Simulation summary

formula	case	functional	remark	coating thickness t (highest atom of the surface before coating to highest atom of the monolayer, H ignored) [Å]
unmodified ZrO2(001) in the monoclinic phase	ordered monolayer of the carboxylic acid C5H10O2 (R-COOH → RCOO* + H*, R = butyl, H* on a surface anion), packing density 2.48 molecules/nm², 2 per supercell	rev-vdW-DF2	this kind of calculation missed its lab check; includes a rearrangement of the surface	4.3
bare AlN(10-10)	ordered monolayer of the sulfonic acid C12H26O3S (R-SO3H → RSO3* + H*, R = dodecyl, H* on a surface anion), 4.32 molecules per nm², 2 per cell	rev-vdW-DF2	this kind of calculation missed its lab check	14.8
pristine (111) facet of Ag	ordered monolayer of the phosphonic acid C11H25O3P (R-PO(OH)2 → RPO3H* + ½ H2, R = undecyl), packing density 3.47 molecules/nm², 1 per supercell	rev-vdW-DF2	this kind of calculation missed its lab check	12.1
bare tetragonal SrTiO3(001), SrO-ended	ordered monolayer of the sulfonic acid C12H26O3S (R-SO3H → RSO3* + H*, R = dodecyl, H* on a surface anion), packing density 2.2 molecules/nm², 2 per supercell	rev-vdW-DF2	this kind of calculation missed its lab check	9.4